DFT results

VNi₅ (Cmmm); HISS; density of states within about 0.2 eV of the Fermi level: 0.480 states/eV per atom